First-principles data

According to transition-state theory on rev-vdW-DF2//r²SCAN+rVV10, the reaction O-H* + HfCp(NMe2)3 → O-Hf(C5H5)(NMe2)2* + HNMe2 (HfCp(NMe2)3 = (cyclopentadienyl)tris(dimethylamido)hafnium) on a-SiO2 slab with 4.1 surface OH per nm² (lateral cell area 1.45 nm², under 10 Pa of gas) (remark: this method missed its lab check on sticking probabilities; one patch of a glass that a learned potential made; the slab has a lower form) has a log10 of the net rate per site in s⁻¹ at 150 °C, ignoring competing reactions of 4.1, a log10 of the net rate per site in s⁻¹ at 250 °C, ignoring competing reactions of 4.1, a log10 of the net rate per site in s⁻¹ at 350 °C, ignoring competing reactions of 4.0 and a log10 of the net rate per site in s⁻¹ at 450 °C, ignoring competing reactions of 3.6.